DFT results

Ni3IrGe2Si2 in No. 107 was studied in RPBE (remark: doubtful: it includes the strain energy of another functional's geometry), where its mixing enthalpy with respect to Pmm2 Ni2GeSi and Pmm2 Ir2GeSi equals -32.22 meV per atom.